DFT results

C<sub>14</sub>H<sub>10</sub>O<sub>2</sub>N<sub>2</sub>Br<sub>2</sub> [#2] was studied in r²SCAN+rVV10 shifted to the HSE06 gap, where its RI at 589 nm (vibration direction 17° from b) equals 1.56, its RI at 589 nm (almost normal to the bc plane) equals 2.03 and its n(589 nm) at 24° from c equals 2.79.
Within DFT (r2SCAN), ZrNiAs [#194] is found to have a σ<sub>abs</sub>/V for a small spherical nanoparticle in water at λ = 400–700 nm of 12 μm²/μm³ and a σ<sub>abs</sub>/V for a small spherical nanoparticle in water at λ = 700–1350 nm of 4.9 μm²/μm³.
Mo<sub>2</sub>Ga<sub>3</sub>Al<sub>4</sub> [#12] was studied in DFT (r2SCAN), where its per-atom electron population of the occupied Al(3p) states equals 2.0 and its band center ε_3p − E<sub>F</sub> of occupied Al states equals -4.50 eV.
Ba<sub>2</sub>Pd<sub>4</sub>InSb<sub>3</sub> [#115] was studied in DFT (r2SCAN), where its shortest Pd–Sb bond length equals 2.72 angstrom, its shortest Pd–In bond length equals 2.74 angstrom and its shortest Ba–Pd bond length equals 3.55 angstrom.
Li2CeTeO6 [R-3] was studied in hybrid DFT (HSE06), where its computed energy gap equals 3.60 eV.
Cs<sub>2</sub>LaBiSe<sub>4</sub> [#10] was studied in r²SCAN+rVV10, where its volume equals 34.7 Å³/atom.
Within hybrid DFT (HSE06), NaDyPd<sub>6</sub>O<sub>8</sub> [#200] (remark: 4f levels left out) is found to have a computed energy gap of 0.47 eV.
Within DFT (r2SCAN), Mn<sub>5</sub>GeSi<sub>2</sub> [#38] is found to have a Mn 3d partial density of states at the Fermi level per eV per Mn atom of 0.39, a Ge 4s partial density of states at the Fermi level per eV per Ge atom of 0.017, a Ge 4p partial density of states at the Fermi level per eV per Ge atom of 0.14 and a Si 3p partial density of states at the Fermi level per eV per Si atom of 0.14.
Within DFT (r2SCAN), Y5Pd2Bi [I4/mcm] is found to have a shortest Y–Pd bond length of 2.99 angstrom and a shortest Y–Bi bond length of 3.33 angstrom.
Ho<sub>3</sub>PON<sub>4</sub> [#140] was studied in DFT (r2SCAN), where its E(VB) − E(VB−1) equals 0.74 eV.
Within DFT (r2SCAN), Mg<sub>6</sub>PtAu<sub>5</sub> [#71] is found to have a volume of 17.1 Å³/atom.
Within DFT (r2SCAN), V<sub>4</sub>Co<sub>2</sub>N [#227] is found to have a shear modulus of 123 GPa, an elastic modulus (E) of 316 GPa, a Poisson's ratio ν of 0.28, a ρ of 7.13 g/cm^3, a hydrostatic bulk modulus of 240 GPa and a universal anisotropy factor A<sub>U</sub> of 0.00.